When NaCdBi (P4/nmm) is calculated with r²SCAN with spin-orbit coupling, the absolute energy offset of the nearest Weyl/Dirac point from the Fermi energy in r²SCAN is 0.03 eV and the k-space separation of the Weyl nodes closest to the Fermi level (r2SCAN) is 0.00 Å⁻¹.